We ran rev-vdW-DF2//r²SCAN+rVV10 on the reaction 1/2 H2(g) → H(surface) on H/Ru(0001) with 1.3 H atoms nm⁻² adsorbed on the originally clean surface (in-plane supercell area: 0.76 nm2) (remark: r2SCAN+rVV10 missed its lab check) and found that its mean ΔE_rxn from zero up to this coverage is -0.59 eV. We ran RPBE//r²SCAN+rVV10 on the reaction HBr(g) → HBr(surface, split or whole) on initially bare MgO(100), after adsorbing 11.4 HBr per nm² (1.41 nm² cell) (remark: not checked against measurements; a rebuilt layer, which a real surface needn't reach) and found that its mean ΔE_rxn from zero up to this coverage is -0.64 eV and its avg. reaction energy, initial coverage 8.5 nm⁻², final coverage as stated is -0.06 eV. We ran r²SCAN+rVV10 on the reaction O(surface) + Br2(g) → 2 Br(surface) + 1/2 O2(g) on initially bare α-Al2O3(0001), after replacing 5.1 O per nm² by 2 Br each (1.37 nm² cell) (remark: not checked against measurements; a rebuilt layer, which a real surface needn't reach) and found that its mean ΔE_rxn from zero up to this coverage is 0.69 eV. When the reaction 1/2 H2(g) → H(surface) on initially bare Al(110), after adsorbing 26.7 H per nm² (0.90 nm² cell) is calculated with r²SCAN+rVV10 (remark: this method missed its lab check; a rebuilt layer, which a real surface needn't reach), the mean ΔE_rxn from zero up to this coverage is -0.04 eV and the avg. reaction energy, initial coverage 17.8 nm⁻², final coverage as stated is -0.12 eV. When the reaction H2O(g) → O(surface) + H2(g) on bare TiN(100) following oxygen adsorption, 5.6 × 10¹⁴ cm⁻² O added (in-plane supercell area: 0.71 nm2) is calculated with rev-vdW-DF2//r²SCAN+rVV10 (remark: not checked against measurements; a rebuilt layer, which a real surface needn't reach), the mean ΔE_rxn from zero up to this coverage is -0.71 eV. When the reaction 1/2 N2(g) → N(surface) on N/Mo(100) with 15.2 N atoms nm⁻² adsorbed on the originally clean surface (in-plane supercell area: 0.79 nm2) is calculated with RPBE//r²SCAN+rVV10 (remark: r2SCAN+rVV10 missed its lab check; a rebuilt layer, which a real surface needn't reach; r2SCAN+rVV10's magnetism here may be an artefact), the mean ΔE_rxn from zero up to this coverage is -0.97 eV and the avg. reaction energy, initial coverage 10.1 nm⁻², final coverage as stated is 0.16 eV. We ran RPBE//r²SCAN+rVV10 on the reaction 1/2 H2(g) → H(surface) on H/Rh(111) with 16.1 H atoms nm⁻² adsorbed on the originally clean surface (in-plane supercell area: 0.75 nm2) (remark: r2SCAN+rVV10 missed its lab check; r2SCAN+rVV10's magnetism here may be an artefact) and found that its mean ΔE_rxn from zero up to this coverage is -0.31 eV and its avg. reaction energy, initial coverage 12.1 nm⁻², final coverage as stated is -0.25 eV. When the reaction OH(surface) + 1/2 Cl2(g) → Cl(surface) + 1/2 O2(g) + 1/2 H2(g) on β-Si3N4(0001) with 6.0 OH and 6.0 NH per nm², after replacing 4.0 OH per nm² by Cl (1.50 nm² cell) is calculated with rev-vdW-DF2//r²SCAN+rVV10 (remark: not checked against measurements; the starting surface has a lower form), the mean ΔE_rxn from zero up to this coverage is 1.79 eV. When the reaction OH(surface) + 1/2 Br2(g) → Br(surface) + 1/2 O2(g) + 1/2 H2(g) on a-HfO₂ surface after ligand exchange of 1.7 OH/nm² by Br, starting from 6.7 OH/nm² (in-plane supercell area: 1.20 nm2) is calculated with RPBE//r²SCAN+rVV10 (remark: not checked against measurements; a rebuilt layer, which a real surface needn't reach; one patch of a glass that a learned potential made), the mean ΔE_rxn from zero up to this coverage is 1.33 eV. When the reaction HBr(g) → HBr(surface, split or whole) on originally adsorbate-free amorphous InGaZnO₄ following an uptake of 12.0 HBr per nm² (in-plane supercell area: 1.16 nm2) is calculated with HSE06//r²SCAN+rVV10 (remark: not checked against measurements; a rebuilt layer, which a real surface needn't reach; one patch of a glass that a learned potential made), the mean ΔE_rxn from zero up to this coverage is -1.42 eV and the avg. reaction energy, initial coverage 7.7 nm⁻², final coverage as stated is -1.08 eV. We ran RPA@PBEsol//r²SCAN+rVV10 on the reaction Cl(surface) + HF(g) → F(surface) + HCl(g) on Si(100)-(2×1), with one Cl on each dimer atom, after replacing 0.8 Cl per nm² by F (1.18 nm² cell) (remark: r2SCAN+rVV10 missed its lab check on metals) and found that its mean ΔE_rxn from zero up to this coverage is -0.14 eV. When the reaction HBr(g) → HBr(surface, split or whole) on clean (110) surface of InP following HBr adsorption to a coverage of 0.7 molecules/nm² (in-plane supercell area: 1.47 nm2) is calculated with r²SCAN+rVV10 (remark: this method missed its lab check on metals), the mean ΔE_rxn from zero up to this coverage is -1.74 eV. We ran rev-vdW-DF2//r²SCAN+rVV10 on the reaction HCl(g) → HCl(surface, split or whole) on wurtzite ZnO(0001) hydroxylated with 5.6 bridging OH per nm², after adsorption of 1.8 HCl per nm² (in-plane supercell area: 1.08 nm2) (remark: not checked against measurements; a rebuilt layer, which a real surface needn't reach; the polar slab has an unscreened field) and found that its mean ΔE_rxn from zero up to this coverage is -2.20 eV and its avg. reaction energy, initial coverage 0.9 nm⁻², final coverage as stated is -2.16 eV. We ran (RPA+rSE)@PBEsol//r²SCAN+rVV10 on the reaction O(surface) + 2 HF(g) → 2 F(surface) + H2O(g) on rearranged form of bare β-Ga2O3(010), after replacing 10.2 O per nm² by 2 F each (1.37 nm² cell) (remark: not checked against measurements; a rebuilt layer, which a real surface needn't reach) and found that its mean ΔE_rxn from zero up to this coverage is -1.63 eV. We ran r²SCAN+rVV10 on the reaction O(surface) + 2 HF(g) → 2 F(surface) + H2O(g) on initially bare α-MoO₃(010) with 10.8 × 10¹⁴ O atoms/cm² each replaced by 2 F (in-plane supercell area: 1.29 nm2) (remark: not checked against measurements; a rebuilt layer, which a real surface needn't reach; the slab may be too thin) and found that its mean ΔE_rxn from zero up to this coverage is -0.50 eV and its avg. reaction energy, initial coverage 7.0 nm⁻², final coverage as stated is -0.55 eV. We ran r²SCAN+rVV10 on the reaction 1/2 S2(g) → S(surface) on bare NiAl(110) following sulfur adsorption, 13.0 × 10¹⁴ cm⁻² S added (in-plane supercell area: 0.92 nm2) (remark: this method missed its lab check; a rebuilt layer, which a real surface needn't reach) and found that its mean ΔE_rxn from zero up to this coverage is -1.98 eV and its avg. reaction energy, initial coverage 8.7 nm⁻², final coverage as stated is -1.44 eV.